According to SOGGA11, spinel cadmium indate (Fd-3m) ((111) biaxial strain, ε = -1.2%) has a calculated lowest direct band-gap energy E_dir of 1.736 eV.
At the DFT-PBEsol level, TiTaW2Si2 (Fmm2) shows a DOS within ~0.2 eV of EF of 0.758 states/eV per atom, a modulus of rigidity (Hill average) of 124.6 GPa, a Young's modulus (Voigt–Reuss–Hill average) of 318.7 GPa, a polarization-averaged intraband plasma energy of 4.095 eV, a direction-averaged ρλ of 11.11 10⁻¹⁶ Ω m² and a Hill-averaged Poisson ratio of 0.279.
At the DFT-r2SCAN level, Hf2TaV3N6 (R32) shows a bulk resistivity at room temperature of 82.3 uOhm cm.
According to DFT-PBEsol, ZrSiC2 (P63mc) (-2.25% biaxial strain in the (0001) plane) has an atomic volume of 12.7 Å^3/atom.